Simulation summary

Within r2SCAN+rVV10, the band of the antisymmetric Si-O stretch of O bonded to Mo and Si (one mode per cell) at the reacting site after the step O-H* + (O)2MoCl3* → (O)3MoCl2* + HCl (earlier: MoCl5 binds at O-H and loses Cl as HCl, then the grafted group loses Cl as HCl to another O-H) on a-SiO₂ with 4.1 surface OH sites per nm² (slab model with a cell area of 1.5 nm²) (remark: one small patch, and a learned potential made the glass; the product may have lower forms) is found to have an avg. bond length (stretching bonds) of 1.671 Å, a Cartesian harmonic force constant k coupling the two atoms along their bond of 18.5 eV/Å² and a portion of the band attributable to the stated motion of 79 %.

A strontium dopant on a gallium site (SrGa) in monoclinic gallium oxide (6-fold O-coordinated Ga site, mean distance 2.00 Å, total magnetic moment 1 μB for q = +2 and 2 μB for q = +1) was studied in DD-r2SCAN (remark: the same atoms are lower as another defect; the spin is unsure; may be a broken-symmetry spin state; the carrier's state changes on the way, so the curve is extrapolated; from an extrapolated curve; such barriers missed their lab check, and real ones can be far lower), where its classical electron capture barrier at charge +2 from the configuration coordinate diagram equals 1.65 eV.

the gas-phase ligand exchange Sc(Me-amd)Cp2 + AlCl3 → Sc(Me-amd)CpCl + AlCpCl2 (Me-amd: N,N'-dimethylacetamidinate) was studied in ωB97X-D3(BJ), where its Sc–C bond distance (reacting bond, first reactant) equals 2.47 Å, its Sc–C Mayer bond order in the first reactant (reacting bond) equals 1.74, its Sc Hirshfeld charge (first reactant) equals 0.42 e, its length of the reacting Al–Cl bond in the second reactant equals 2.07 Å, its Mayer bond order in reactant 2 of the Al–Cl bond involved in the reaction equals 1.27 and its q(Al) (Hirshfeld, second reactant) equals 0.54 e.

WF₆_ads + AlH₂_ads → WF₅_ads + AlH₂F_ads over W(110) was studied in harmonic transition-state theory on RPBE//rev-vdW-DF2 (remark: an adsorbed state has a lower form, perhaps behind a barrier; the path may rise further; only an estimate, as no saddle converged), where its log10 of the forward rate constant in site⁻¹ s⁻¹ at 200 °C and unit coverages equals 7.1, its log10 of the forward rate constant in site⁻¹ s⁻¹ at 300 °C and unit coverages equals 8.0 and its log10 of the forward rate constant in site⁻¹ s⁻¹ at 400 °C and unit coverages equals 8.7.

Ca migration along the fcc Rh Σ11 (113)[11̄0] symmetric tilt GB was studied in RPBE (remark: the same calculation in r2SCAN missed its lab check), where its migration energy of the Ca–vacancy pair on Rh sites along [11̄0] equals 2.44 eV and its migration energy of the Ca–vacancy pair on Rh sites along [332̄] equals 2.89 eV.

Within ωB97M-V//ωB97X-D3(BJ), the gas-phase dissociative ionization e⁻ + Ti(NCO)(NMe2)3 → Ti(NMe2)3⁺ + NCO + 2 e⁻ (remark: not checked against measurements) is found to have a thermodynamic threshold (T = 0 K) of 10.56 eV.

Within r2SCAN+rVV10, EtSH adsorbed on bare amorphous HfO2 (not dissociated, surface concentration 0.84E14 cm-2) (remark: one small patch, and a learned potential made the glass; at best metastable, as a reacted form is lower in r2SCAN+rVV10) is found to have a minimum S-Hf distance between adsorbate S and surface Hf of 2.67 Å, a shortest hydrogen bond donated by the adsorbate's S-H group, H···O distance of 1.79 Å and a largest Δr(S–H) upon adsorption of 0.049 Å.

The complex formed by a germanium dopant on an indium site and a zinc dopant on an indium site (GeIn–ZnIn) in c-indium oxide (charge 0, on the In site with 6 O at 2.18 Å and the In site with 6 O at 2.13 to 2.23 Å, atom: Ge with 6 O at 1.88 to 2.00 Å, part of the defect) was studied in r2SCAN, where its QTAIM atomic charge of Ge in the ground state equals 2.46 e.

A free-standing 0.62 nm thick (110) film of CoSi (space group P213) (12 atomic layers, both faces Si-terminated and cut 0.58 Å above the next Co/Si layer, with 3.7 O atoms/nm² adsorbed in an ordered layer on the top face, 300 K, current along [001]) was studied in RPBE on rescaled r2SCAN geometries (remark: not checked against measurements; functionals differ widely on its moments), where its ballistic conductance per unit width for a Fermi level shift of -0.2 eV equals 1.43 G₀/nm, its ballistic conductance per unit width for a Fermi level shift of -0.1 eV equals 2.05 G₀/nm, its ballistic conductance per unit width for a Fermi level shift of +0.1 eV equals 2.59 G₀/nm and its ballistic conductance per unit width for a Fermi level shift of +0.2 eV equals 2.60 G₀/nm.

Within PBE0-D3(BJ)//ωB97X-D3(BJ), the gas-phase protolysis SiH(N(CH3)2)3 + PH3 → CH3N(CH3)SiH(PH2)N(CH3)CH3 + HN(CH3)2 (remark: the same calculation in ωB97M-V missed its lab check on activation energies) is found to have a ΔH‡(298 K) relative to separated reactants on the singlet surface of 124.7 kJ mol⁻¹.

the gas-phase dissociative ionization e⁻ + AlMe3(NMe3) → AlMe2(NMe3) + CH3⁺ + 2 e⁻ was studied in CCSD(T)//ωB97X-D3(BJ) (remark: not checked against measurements), where its thermodynamic threshold (T = 0 K) equals 13.49 eV.

An O atom (neighbours Ga at 1.85 Å (which has 4 O), Ga at 1.89 Å (4 O), In at 2.13 Å (5 O); 2.38 Å from the defect) at an O vacancy (charge +2; the missing O was bonded to 1 In and 2 Ga; nearest metals Ga at 1.9 Å, In at 2.2 Å, Ga at 2.3 Å, Ga at 3.2 Å and Ga at 3.3 Å) in amorphous ternary oxide containing indium and gallium in a mole ratio of 1 to 5 (spectral broadening 1 eV, measured ZnO peak used as the energy calibration standard) was studied in r2SCAN with half a core hole (remark: not checked against measurements; a learned potential made the glass), where its O K-edge absorption intensity at the top of peak 1 of 2 (as a cross section) equals 0.95 Mb and its oxygen K-edge photoabsorption cross section at peak 2 of 2 equals 0.99 Mb.

Ca on Ga's site next to Sc on Ga's site in wurtzite GaN (space group P63mc) (charge 0, spin 1/2, about C1 symmetry, nucleus: Ga with 4 N at 1.92 to 1.96 Å, 1.96 Å from the atom with the most spin, the lower in isotropic coupling's size of 2 such) was studied in PBEsol on HSE06 geometries, where its C_Q(⁶⁹Ga) equals 14.5 MHz and its Voronoi atomic spin population ρ equals -0.002 electrons.

An ordered monolayer of the amine C8H19N (R-NH2 → RNH2*, R = octyl) on bare CoSi2(111), ending in a Si-Co-Si trilayer (areal density 3.28 nm⁻², 2-molecule supercell) was studied in r2SCAN+rVV10 on rev-vdW-DF2 geometries (remark: this kind of calculation missed its lab check; such changes were mostly too negative), where its work function shift relative to the uncoated surface equals -2.93 eV.

An ordered monolayer of the alcohol C4H10O (R-OH → RO* + ½ H2, R = butyl) on clean Ni(111) (areal density 5.5 nm⁻², 2-molecule supercell) was studied in r2SCAN+rVV10 on rev-vdW-DF2 geometries (remark: this kind of calculation missed its lab check; such changes were mostly too negative), where its work function shift relative to the uncoated surface equals -1.94 eV.

Within r2SCAN, Al segregant at the O-terminated Cu(111)/α-Al₂O₃(0001) coincidence interface (0.72 nm² of interface per solute atom, surface cell ratio 13:4, relative rotation 13.9°, residual Al₂O₃ strain -4.2% / -4.2%) (remark: this method missed its lab check; an idealized interface, with no sites tried inside the Al2O3; a lower, rearranged form isn't counted; the host has moments that may be an artifact; the fracture surfaces are metastable; the conductor would break within itself first; the bare oxygen-rich face may have a lower form) is found to have a ΔW_sep per solute atom (Rice-Wang), solute on the Cu fracture surface, negative for embrittlement of 4.14 eV and a change in the Griffith work of interfacial separation due to the solute (solute on the Cu fracture surface) of 0.92 J/m2.

the reaction Al(N(CH3)2)(EtCp)* → Al(EtCp)* + N(CH3)2* on Al-terminated NiAl(100) was studied in RPBE//rev-vdW-DF2 (remark: this method puts whole depositions too far uphill; an adsorbate's ring lies on the surface, and has nearly left its metal), where its ΔE of reaction with adsorbates at infinite separation equals 0.03 eV.

A Ga atom (bonded to 4 O at 1.83 to 1.93 Å) in amorphous In-Ga-Zn oxide (In:Ga:Zn = 1:3:6) (defect-free, quenched sample 5) was studied in HSE06 on r2SCAN geometries (remark: such values missed their lab check; a learned potential made the glass; the sign means little, as η is near 1), where its NQCC C_Q for Ga-71 equals 10.6 MHz.

One Ne atom in amorphous La₂Si₂O₇ network (most stable location in one simulation box, center-to-nearest-atom distance in undisturbed glass: 2.39 Å, shortest contact: Ne···O 2.57 Å) was studied in r2SCAN+rVV10 (remark: not checked against measurements; a learned potential made the glass), where its solution energy (relative to the free gas, negative if bound) equals 0.12 eV and its zero-point energy (ZPE) contribution to the energy of solution equals 0.03 eV.

A C atom (bonded to H, 2 C and O) of intact adsorbed AlMe2(OiPr) on Si(100)-(2×1) with two F atoms per dimer, one at each end (adsorbate coverage of 0.85 per nm²) was studied in PBEsol ΔSCF on r2SCAN+rVV10 geometries (remark: its lab check passed, but had no case like this; at best metastable, as a reacted form is lower; less sure, as electrons probably drifted into a level that the hole pulls down), where its C 1s core-level binding energy (CLBE, from the surface's pre-adsorption vacuum level, aligned to one measured peak) equals 292.77 eV.

an unsupported 6-cation-layer ZrO₂ (1̄11) slab cleaved from the monoclinic P21/c phase (bare, Hf_Zr doping, 1 per 44 Å² cell, dopants in the topmost cation layer) was studied in r2SCAN+rVV10 (remark: not checked against measurements), where its mean change on doping in the bond vectors of cation layer 1, counted from the face near the dopants equals 0.02 Å, its mean change on doping in the bond vectors of cation layer 2, counted from the face near the dopants equals 0.01 Å, its mean change on doping in the bond vectors of cation layer 3, counted from the face near the dopants equals 0.00 Å, its mean change on doping in the bond vectors of cation layer 4, counted from the face near the dopants equals 0.00 Å, its mean change on doping in the bond vectors of cation layer 5, counted from the face near the dopants equals 0.00 Å and its mean change on doping in the bond vectors of cation layer 6, counted from the face near the dopants equals 0.00 Å.

Within r2SCAN, a free-standing 1.76 nm thick (100) film of TaN (space group Fm-3m) (8 atomic layers, 300 K, current along [001]) (remark: not checked against measurements) is found to have a ballistic conductance per unit width for a Fermi level shift of -0.2 eV of 21.4 G₀/nm, a ballistic conductance per unit width for a Fermi level shift of -0.1 eV of 22.1 G₀/nm, a ballistic conductance per unit width for a Fermi level shift of +0.1 eV of 22.4 G₀/nm and a ballistic conductance per unit width for a Fermi level shift of +0.2 eV of 21.9 G₀/nm.

Within DD-PBE0, interstitial O in amorphous In-Ga-Zn oxide (In:Ga:Zn = 4:2:3) (at a site where it rests at charge 0 as a peroxide ion, with O bonded to In at 2.14 Å, In at 2.25 Å, In at 2.34 Å, and O bonded to In at 2.15 Å) (remark: a learned potential made the glass; not checked against measurements, and a related check on crystals missed; a single hole may be bound too weakly; one site in one model; includes a lasting rearrangement of the glass) is found to have an effective U of the defect of -0.79 eV.

Within r2SCAN on r2SCAN+rVV10 geometries, the reaction Na-O + H2 → Na-H + H-O of one molecule with one Na-O bond in amorphous Na₂Si₂O₅ network (lowest value found among bonds of this type) (remark: the same calculation in r2SCAN+rVV10 missed its lab check on reaction energies; a learned potential made the glass; the search is unsure in glasses with a metal; the attacked bond doesn't fully break) is found to have a reaction energy relative to the gas-phase molecule and the pristine glass (negative = exothermic) of 0.64 eV.